Simulation summary

When VO3 (space group C2/m) is calculated with rev-vdW-DF2 (remark: not checked against measurements; has imaginary modes; open d shells are described poorly without a U), the formation energy per atom is -2.07 eV/atom.